DFT results

Formula; Space group; System; Theory; Remark; Result
clean silicon (001) surface with a 2×1 reconstruction; -; "reaction C2H4(g) → C2H4* (addition to dangling bonds; one C atom bonds to each site) at the two atoms of one dimer (bare Ge and bare Ge), A = 2.36 nm² per surface cell"; HSE06-D3(BJ)//r²SCAN+rVV10; r2SCAN+rVV10 missed its lab check on barriers; "E_a from the adsorbed state 0.36 eV; TS energy vs. separated reactants -0.49 eV; reverse reaction barrier 0.99 eV"
Te-doped GaAs (F-43m, 6.9×10²⁰ cm⁻³, 3.12% of As sites substituted); -; neutral dopants arranged periodically, fixed undoped r2SCAN cell, without spin-orbit interaction; DFT-r2SCAN; the same calculation in HSE06 missed its lab check; calculated host band gap change from the same number of free electrons alone (jellium countercharge, no dopant atoms) -0.004 eV
gas-phase reaction Sb(NEtMe)3 → Sb(NEtMe)2 + NEtMe; -; -; PBE0-D3(BJ); not checked against measurements; "bond dissociation enthalpy at 298 K 218.0 kJ mol⁻¹; entropy of reaction at 298 K and 1 bar 220 J/(mol K)"
HF adsorbed on O-precovered Rh(111) with 11.9 O atoms per nm²; -; in-plane cell area 1.01 nm²; rev-vdW-DF2; -; F–H bond length in the adsorbate 0.94 Å
cubic Mo; Im-3m; under equibiaxial tensile strain in the (110) plane, relaxed along the normal; DFT-r2SCAN; not checked against measurements; "first-peak true stress of the perfect crystal in biaxial tension 23.2 GPa; engineering strain at the ideal biaxial strength 9.4 %; σ_ideal/M_biaxial 0.052"
amorphous In-Ga-Zn oxide (In:Ga:Zn = 3:1:2); -; "Zn atom (bonded to 4 O and 1 H; to 4 O without the defect; 1.82 Å from the defect) at interstitial H (charge -1; as H on metal; nearest metals In at 1.8 Å, Zn at 1.8 Å, In at 2.8 Å, Zn at 2.8 Å and Zn at 3.0 Å)"; DFT-r2SCAN; "such values missed their lab check; a learned potential made the glass; usually not the lowest form at this charge; includes a lasting rearrangement of the glass"; "⁶⁷Zn quadrupolar coupling constant C_Q -23.8 MHz; EFG tensor asymmetry 0.77"
amorphous indium-gallium oxide (1:1 In:Ga); -; Ga atom (bonded to 5 O at 1.83 to 2.22 Å), quenched sample no. 2, free of defects; r²SCAN with semicore states; "such values missed their lab check; a learned potential made the glass"; nuclear quadrupole coupling constant C_Q of ⁷¹Ga 15.9 MHz
CsCl-type RuSi; Pm-3m; relaxed using the r2SCAN functional; r²SCAN+SOC; -; "G/A (ballistic) across (001) 0.418 ×10¹⁵ S/m²; G/A (ballistic) across (110) 0.409 ×10¹⁵ S/m²; G/A (ballistic) across (111) 0.413 ×10¹⁵ S/m²"
reaction MoBr4* + SiH3* → MoBr3* + SiH3Br* on the Si-terminated tetragonal MoSi2(112) surface; -; -; optB88-vdW//rev-vdW-DF2; this method puts whole depositions too far uphill; Δ_rE for separately adsorbed species -0.69 eV
gas-phase reaction RuCpCl(CO)2 → RuCl(CO)2 + Cp; -; -; CCSD(T)//PBE0-D3(BJ); not checked against measurements; bond dissociation enthalpy at 298 K 362.4 kJ mol⁻¹
dissociative electron attachment to gas-phase CF3OCHF2 yielding H⁻ and CF3OCF2; -; parent molecule: difluoromethyl trifluoromethyl ether; PBE0-D3(BJ)//ωB97X-D3(BJ); not checked against measurements; thermochemical reaction threshold ΔE(0 K) 3.66 eV
a-InGaZnO4 (cooling rate 3 K/ps); -; O atom (neighbours Ga at 1.83 Å (which has 4 O), Zn at 2.01 Å (4 O), Zn at 2.05 Å (5 O), Zn at 2.30 Å (5 O)), quenched sample no. 8, free of defects; HSE06 ΔSCF on r²SCAN geometries; "not checked against measurements; a learned potential made the glass"; O 1s XPS binding energy shift vs. the mean over O atoms in the defect-free film -0.29 eV
c-Si; -; Ge in an interstitial position (Ge_i), total spin moment of 0 μB in the 0 charge state and 1 μB in the -1 charge state; DFT-r2SCAN; one charge would lose its carrier to a band; "ΔQ (0/-1) 1.11 amu^½ Å; largest single-atom relaxation between charge states 0 and -1 0.07 Å"
an extra Rh atom in amorphous Si3N4; -; charge +1, mean over cells; PBEsol on r²SCAN geometries; "not checked against measurements; a learned potential made the glass; the guest binds to a flaw of the glass in some cells; a lower path may be missing"; overall barrier to travel 10 Å from the most stable position 3.54 eV
monoclinic ZrO2; P21/c; W in an interstitial position (W_i); G0W0@r²SCAN + r²SCAN relaxation energies; "a lower state may be missing; spin-orbit coupling matters here, and is left out; less sure for a partly filled d or f shell; an unsure finite-size correction; the host's gap may be too narrow; not converged with the cell's size; not checked against measurements"; "E(+6/+5) - E_VBM 1.13 eV; E(+5/+4) - E_VBM 1.96 eV; E(+4/+3) - E_VBM 2.38 eV"
gaseous bis(cyclopentadienyl)osmium (OsCp2); -; Os atom (bonded to 10 C), isolated-molecule calculation; r²SCAN ΔSCF on r²SCAN+rVV10 geometries; "its lab check passed, but lacked some of these elements; its calibration, in a metal, may not carry over; less sure for a transition metal in a compound"; Os 4f7/2 binding energy (referenced to the vacuum level, calibrated to one measured line) 55.98 eV
amorphous indium-gallium oxide (3:1 In:Ga); -; "In atom (with a share of the trapped electrons; neighbours O at 2.10, 2.24, 2.28, 2.31 and 2.35 Å; nearest metal Ga at 2.83 Å; 1.9 Å from the defect) at an O vacancy (charge 0; the missing O was bonded to 2 In and 2 Ga; nearest metals Ga at 1.8 Å, In at 1.9 Å, Ga at 2.2 Å, In at 2.7 Å and Ga at 3.3 Å)"; LAK ΔSCF on r²SCAN geometries; "not checked against measurements; a learned potential made the glass; it may ionize in a larger cell"; In 3d XPS binding energy shift vs. the mean over In atoms in the defect-free film -0.44 eV
(3 OH + H2O)/AlN(0001) with one adsorbate atop every surface Al; -; "band of the bend of OH bonded to Al (mixed with the torsion of OH2 bonded to Al; the higher in wavenumber of 2 such; 5 modes per cell), in-plane cell area of 1.0 nm²"; DFT-PBEsol; the slab has an unscreened polarization field; intensity-weighted band center in the harmonic approximation 946 cm⁻¹
a-InGaZnO (In:Ga:Zn = 1:2:1); -; "O atom (bonded to 2 Ga and 1 Zn; to 3 Ga and 1 Zn without the defect; 3.81 Å from the defect) at an O vacancy holding two H (charge +2; as one H on metal and a hydroxyl; the missing O was bonded to 1 Ga and 3 Zn; nearest metals Zn at 1.8 Å, Zn at 1.9 Å, Zn at 2.1 Å, Ga at 2.4 Å and In at 3.4 Å)"; LAK on r²SCAN geometries; "such values missed their lab check; a learned potential made the glass"; ¹⁷O quadrupolar coupling constant C_Q -3.21 MHz
rutile TiO2 with 2 Al for Ti and 1 O vacancy in 16 formula units; -; lowest arrangement found, (110) film strained 50% of the way to the lattice of MoO2, space group Cm, the ideal rutile cell's axes a ≤ b; r²SCAN+rVV10; "this method missed its lab check; the rutile cell can't hold a distortion that may lower it; for one orientation of the dopants; the cell is polar, so this may be a frozen ferroelectric's response; r2SCAN+rVV10 missed a lab check of how strain shifts anatase's soft mode; undoped rutile TiO2 comes out much too soft"; "soft TO mode frequency for E ∥ a 69 cm⁻¹; wavenumber of the soft transverse optical phonon polarised along b 69 cm⁻¹; soft-mode frequency (E ∥ c) 79 cm⁻¹; soft-mode share of the a-axis lattice permittivity 0.31; soft-mode fraction of the ionic dielectric constant along b 0.31; soft-mode fraction of the ionic dielectric tensor component ε_ion,cc 0.41"
aqueous-phase [Fe(HP2O7)(OH)(H2O)3]−; -; "octahedral, sextet, ligand bound by 2 phosphoryl O, protonated at phosphoryl O; ligand, in any protonation state: pyrophosphate"; ωB97M-V/SMD//B3LYP-D4 with 12 explicit outer waters; -; total IAO charge on the outer water molecules -0.11 e
alpha-Al2O3; R-3c; interstitial H, charge 0, spin 1/2, about S6 symmetry, nucleus: Al with 6 O at 1.89 to 1.97 Å and 1 H at 1.93 Å, 1.93 Å from the atom with the most spin, mean of 2 alike; DFT-HSE06; "this charge is never the stable one; the isotropic part lacks core polarization"; "aluminum-27 A-tensor principal value closest to zero -21.3 MHz; aluminum-27 A-tensor principal value ranked second by magnitude -30.0 MHz; ²⁷Al principal hyperfine constant A_ii (largest in magnitude) -30.0 MHz"
gas-phase DEA reaction IrO(OH) + e⁻ → Ir(OH)⁻ + O; -; -; B2GP-PLYP-D3(BJ)//ωB97X-D3(BJ); "not checked against measurements; a ground state's spin is unsure"; thermochemical reaction threshold ΔE(0 K) 4.91 eV
(001)-oriented polar orthorhombic Hf0.5Zr0.5O2 (space group Pca2_1) between short-circuited boron-terminated TiB2(0001) electrodes; -; 8 cation planes thick, ordered alloy, AlB2-type TiB2 strained to fit the film, abrupt single-domain model, polarization counted from cubic fluorite, planes counted from the interface that the polarization points away from; r²SCAN+rVV10; not checked against measurements; "layer-averaged cation Bader charge (cation layer 1) 2.57 e; layer-averaged cation Bader charge (cation layer 2) 2.66 e; layer-averaged cation Bader charge (cation layer 3) 2.67 e; layer-averaged cation Bader charge (cation layer 4) 2.67 e; layer-averaged cation Bader charge (cation layer 5) 2.67 e; layer-averaged cation Bader charge (cation layer 6) 2.67 e"
ionizing electron collision that splits a free OH molecule to give H + O⁺ + 2e; -; -; B2GP-PLYP-D3(BJ)//ωB97X-D3(BJ); not checked against measurements; thermochemical reaction threshold ΔE(0 K) 17.92 eV
amorphous In2O3; -; "H atom (neighbours In at 1.89 Å (which has 4 O), In at 1.91 Å (5 O); nearest O at 2.80 and 2.92 Å) at an O vacancy holding one H (charge +1; as H on metal; the missing O was bonded to 3 In; nearest metals In at 1.9 Å, In at 2.0 Å, In at 2.9 Å, In at 3.6 Å and In at 3.7 Å)"; LAK on r²SCAN geometries; "such values missed their lab check, which had only other elements; a learned potential made the glass"; "C_Q(²H) 0.068 MHz; EFG tensor asymmetry 0.16"
bare Si0.5Ge0.5(100), with buckled dimers (p(2×2)) versus amorphous SiO2 with 4.1 OH per nm²; -; initial uptake of PH3 with no inhibitor, p_precursor = 10 Pa; transition-state theory on optB88-vdW//r²SCAN+rVV10 (no better than guessing on published processes); "r2SCAN+rVV10 missed its lab check on sticking probabilities; first steps on ideal surfaces, not a film's selectivity; one patch of a glass that a learned potential made; the limits are for a further step that takes 1 s or no time; the slab has a lower form; this approach missed its lab check on selectivity; uptake on bare SiGe may be too low"; "lower limit of [log10 R_uptake(bare SiGe) − log10 R_uptake(SiO2)] at 400 °C 11.5; lower limit of [log10 R_uptake(bare SiGe) − log10 R_uptake(SiO2)] at 500 °C 8.3; lower limit of [log10 R_uptake(bare SiGe) − log10 R_uptake(SiO2)] at 600 °C 5.9; upper bound on log10 of the uptake rate ratio of bare SiGe to SiO2 at 400 °C 21.0; upper bound on log10 of the uptake rate ratio of bare SiGe to SiO2 at 500 °C 18.6; upper bound on log10 of the uptake rate ratio of bare SiGe to SiO2 at 600 °C 16.7"
reaction W((CH3)3CN)* + O* → W(CH3C(CH2)(CH3)N)* + OH* on W(110); -; -; optB88-vdW//rev-vdW-DF2; "this method puts whole depositions too far uphill; a bond is so stretched that an adsorbate may be little more than its pieces; a ligand is bound by another atom than usual"; Δ_rE for separately adsorbed species 1.12 eV
gas-phase abstraction Al(CH3CH(CH3)O)(CH3)2 + OH → Al(CH3CH(CH3)O)(CH2)(CH3) + H2O; -; -; ωB97M-V//ωB97X-D3(BJ); -; "Eckart κ(T) for the highest transition state at T = 100 °C 1; Eckart κ(T) for the highest transition state at T = 200 °C 1; Eckart κ(T) for the highest transition state at T = 300 °C 1; Eckart κ(T) for the highest transition state at T = 400 °C 1"
Ru(CH2CHCHCH2) on Ru(10-15); -; -; rev-vdW-DF2; -; "Bader charge on the adsorbate (net) -0.41 e; adsorption-induced work function shift Δφ for a surface area of 1.35 nm² per adsorbate -0.48 eV; highest harmonic vibrational frequency of the adsorbate 3059 cm⁻¹"
a-Nb2O5; -; one He atom, in the ring of 6 Nb and 6 O forming one cell's limiting constriction, whose centre lies 1.95 Å from the nearest atom of the undistorted network, shortest contact 2.25 Å for He···O; r²SCAN+rVV10; "not checked against measurements; a learned potential made the glass"; "E_a for permeation (highest transition state on the easiest route through the glass vs. the free gas) 0.53 eV; overall diffusion barrier along the optimal minimum-energy path (MEP) through the glass, referenced to the lowest-energy site 0.57 eV; ZPE correction to the permeation barrier 0.06 eV"
monoclinic HfO2; P21/c; Br at the O position (Br_O), 3-coordinate O site, mean O–Hf bond length 2.08 Å, spin-only moments 0 μB (charge +5) and 1 μB (charge +4); DD-r²SCAN; "it has rearranged away from the named sites; a lower electronic state was found; one charge is never the lowest (negative U); an unsure charge correction; the host also self-traps holes; such barriers missed their lab check, and real ones can be far lower"; "height of the crossing point above the initial-state minimum in the configuration coordinate diagram, hole capture at q = +4 0.35 eV; Marcus barrier height for hole trapping at the defect with charge +4 0.28 eV"